Ti-substituted 2H-MoS₂ (P63/mmc, 12.5% of the Mo sublattice, 2.3×10²¹ dopants/cm³), bulk layered material, ordered neutral dopants, lattice constants fixed at pristine r2SCAN+rVV10 values, SOC neglected; r2SCAN on r2SCAN+rVV10 geometries (remark: the same calculation in HSE06 missed its lab check); optical effective mass m*_opt (undoped host, rigid bands, same hole concentration) 1.08 mₑ; rigid-band unscreened plasma energy of the pristine host at equal hole density 2.42 eV
germanium-doped c-BN (F-43m) (Ge on 3.12% of B sites, 2.7×10²¹ Ge atoms per cm³), periodically repeated neutral dopants, lattice constants fixed at the undoped r2SCAN values, no SOC; r2SCAN (remark: the same calculation in HSE06 missed its lab check); optical mass for the same number of electrons added to the frozen bands of the undoped host 0.442 mₑ; unscreened plasma energy Ep for an equal density of conduction electrons in the frozen band structure of the undoped crystal 2.88 eV
InAlP2 (P-4m2) with Mg on 12.5% of the Al sites (1.4×10²¹ cm⁻³), ordered alloy, periodic array of neutral dopants, at the undoped r2SCAN lattice, no spin-orbit coupling; HSE06 on r2SCAN geometries (remark: this method missed its lab check); optical effective mass m*_opt (undoped host, rigid bands, same hole concentration) 0.667 mₑ; rigid-band unscreened plasma energy of the pristine host at equal hole density 1.68 eV
AlAs (F-43m) with Be on 3.12% of the Al sites (6.8×10²⁰ cm⁻³), periodic array of neutral dopants, at the undoped r2SCAN lattice, no spin-orbit coupling; TASK on r2SCAN geometries (remark: the same calculation in HSE06 missed its lab check); optical effective mass m*_opt (undoped host, rigid bands, same hole concentration) 0.554 mₑ; rigid-band unscreened plasma energy of the pristine host at equal hole density 1.30 eV
chlorine-doped TiO₂ in the anatase (I41/amd) structure (Cl on 0.781% of O sites, 4.6×10²⁰ Cl atoms per cm³), periodic array of neutral dopants, undoped r2SCAN lattice, site symmetry m, no SOC; LAK on r2SCAN geometries (remark: the same calculation in HSE06 missed its lab check; another form is close in energy, and other methods may prefer it); optical mass for the same number of electrons added to the frozen bands of the undoped host 0.801 mₑ; unscreened plasma energy Ep for an equal density of conduction electrons in the frozen band structure of the undoped crystal 0.887 eV
Si3Ge (P-4m2) with Bi on 1.56% of the Ge sites (1.9×10²⁰ cm⁻³), ordered alloy, periodic array of neutral dopants, at the undoped r2SCAN lattice, no spin-orbit coupling; TASK on r2SCAN geometries (remark: the same calculation in HSE06 missed its lab check); optical mass for the same number of electrons added to the frozen bands of the undoped host 0.446 mₑ; unscreened plasma energy Ep for an equal density of conduction electrons in the frozen band structure of the undoped crystal 0.763 eV
bulk BAs (F-43m) in which 1.56% of the boron sites are occupied by tin (impurity density 5.7×10²⁰ cm⁻³), periodically repeated neutral dopants, lattice constants fixed at the undoped r2SCAN values, no SOC; LAK on r2SCAN geometries (remark: the same calculation in HSE06 missed its lab check); optical mass for the same number of electrons added to the frozen bands of the undoped host 0.335 mₑ; unscreened plasma energy Ep for an equal density of conduction electrons in the frozen band structure of the undoped crystal 1.53 eV
BP (F-43m) with Ge on 1.56% of the B sites (6.7×10²⁰ cm⁻³), periodic array of neutral dopants, at the undoped r2SCAN lattice, no spin-orbit coupling; HSE06 on r2SCAN geometries (remark: this method missed its lab check); optical mass for the same number of electrons added to the frozen bands of the undoped host 0.371 mₑ; unscreened plasma energy Ep for an equal density of conduction electrons in the frozen band structure of the undoped crystal 1.58 eV